DFT results

crystal  case  method  remark  calculated undoped band-gap energy Eg0 [eV]
R3m γ-InSe with 2% Sn_In (Sn concentration 3.4×10²⁰ cm⁻³)  bulk layered crystal, periodic array of neutral dopants, site beside 3 Se and 1 In (in its layer's upper half, along z), at the undoped r2SCAN+rVV10 lattice, site symmetry m, no spin-orbit coupling  r²SCAN on r²SCAN+rVV10 geometries  not checked against measurements  0.812
cubic SiC (3C, F-43m) doped with 7.6×10²⁰ cm⁻³ Tl (1.56% of the Si sites)  periodic dopants in charge state q = 0, undoped lattice parameters from r2SCAN, w/o SOC  LAK on r²SCAN geometries  not checked against measurements  2.134